With transition-state theory on optB88-vdW//r2SCAN+rVV10, we obtain for the reaction O-H* + HfCp(NMe2)3 → O-Hf(C5H5)(NMe2)2* + HNMe2 (HfCp(NMe2)3 = (cyclopentadienyl)tris(dimethylamido)hafnium) at a full inhibitor layer of bis(dimethylamino)dimethylsilane (bound by SiMe2(NMe2)2 + H* → SiC4H12N* + C2H7N; 1.7 per nm²), less one molecule per cell, on amorphous HfO$_{2}$ with 6.7 OH per 100 Å² of surface (1.19 nm² supercell, gas pressure 10 Pa) (remark: not checked against measurements; from a constrained structure, not a true saddle; one patch of a glass that a learned potential made; with estimated vibrations) a log10(r$_{net}$ / s⁻¹) per site at 150 °C, competing reactions neglected of 2.0, a log10(r$_{net}$ / s⁻¹) per site at 250 °C, competing reactions neglected of 3.0 and a log10(r$_{net}$ / s⁻¹) per site at 350 °C, competing reactions neglected of 1.9.
With transition-state theory on ωB97M-V//r2SCAN+rVV10, we obtain for the reaction O-H* + Mo(NtBu)2(NMe2)2 → O-Mo(NtBu)2(NMe2)* + HNMe2 (Mo(NtBu)2(NMe2)2 = bis(tert-butylimido)bis(dimethylamido)molybdenum) at a full inhibitor layer of (dimethylamino)trimethylsilane (bound by SiMe3(NMe2) + H* → SiC3H9* + C2H7N; 2.7 per nm²) on amorphous Al$_{2}$O$_{3}$ with 7.2 OH per 100 Å² of surface (1.11 nm² supercell, gas pressure 10 Pa) (remark: not checked against measurements; crowded by its periodic images; one patch of a glass that a learned potential made; the slab has a lower form; with estimated vibrations) a log10(r$_{net}$ / s⁻¹) per site at 150 °C, competing reactions neglected of -28.1, a log10(r$_{net}$ / s⁻¹) per site at 250 °C, competing reactions neglected of -23.8 and a log10(r$_{net}$ / s⁻¹) per site at 350 °C, competing reactions neglected of -20.9.
Calculations on the reaction N-H* + Ru(tmm)(CO)3 → N-Ru(CO)3(tmm·H)* (Ru(tmm)(CO)3 = tricarbonyl(trimethylenemethane)ruthenium) at a full inhibitor layer of butyltrihydroxysilane (bound by Si(nBu)(OH)3 + NH2* → SiC4H11O3* + NH3; 3.4 per nm²), less one molecule per cell, on amorphous Si$_{3}$N$_{4}$, surface groups: 4.3 NH$_{2}$/nm² + 4.3 NH/nm² (1.16 nm² supercell, gas pressure 10 Pa) with transition-state theory on ωB97M-V//r2SCAN+rVV10 (remark: not checked against measurements; its edge-sharing tetrahedra may be unusually reactive; one patch of a glass that a learned potential made; the product can fall back, so it assumes a further step that takes 1 s; the reference layer relaxed to a lower form; the slab has a lower form; with estimated vibrations) yield a log10(r$_{net}$ / s⁻¹) per site at 150 °C, competing reactions neglected of -19.3, a log10(r$_{net}$ / s⁻¹) per site at 250 °C, competing reactions neglected of -18.2 and a log10(r$_{net}$ / s⁻¹) per site at 350 °C, competing reactions neglected of -17.4.
With transition-state theory on optB88-vdW//r2SCAN+rVV10, we obtain for the reaction [C2H5O]* + Hf(NMe2)4 → NMe2* + [C2H5O]Hf(NMe2)3 (Hf(NMe2)4 = tetrakis(dimethylamido)hafnium) at a full inhibitor layer of ethanol (bound by EtOH + OH* → C2H5O* + H2O; 4.5 per nm²), less one molecule per cell, on hydroxylated m-ZrO$_{2}$($\bar{1}$11) with 4.5 bridging OH/nm² (1.33 nm² supercell, gas pressure 10 Pa) (remark: not checked against measurements; a higher saddle may lie on the way; no saddle was found; the products lie above the transition state; with estimated vibrations) a log10(r$_{net}$ / s⁻¹) per site at 150 °C, competing reactions neglected of -19.2, a log10(r$_{net}$ / s⁻¹) per site at 250 °C, competing reactions neglected of -15.0 and a log10(r$_{net}$ / s⁻¹) per site at 350 °C, competing reactions neglected of -12.1.